Compound & Space group & System & Method & Ionization potential (IP) [eV] \\
\hline
AcSCl & F-43m & (110) surface, 22.1 Å film & GGA-PBEsol & 5.00 \\
Cs2VOF5 & I4mm & (100) surface, 9.3 Å film & GGA-PBEsol & 7.56 \\
Pb2Sn2SeTe3 (100) & C2/m & 21.8 Å thick film & HSE & 4.87 \\
Cu2CdSiS4 (100) & I-42m & 5.4 Å thick film & HSE & 6.40 \\
SrCaZnP2 & Cmc21 & (100) surface, 8.2 Å film & HSE03 & 3.89 \\
HfNAt & Pmmn & freestanding sheet, 2L & SCAN+rVV10 & 5.21 \\
Sn2Se3 (0001) & R-3c & 6.5 Å thick film & r²SCAN+D3(BJ) & 5.22 \\
BaCuBi (11-20) & P-6m2 & 6.9 Å thick film & r²SCAN & 3.26 \\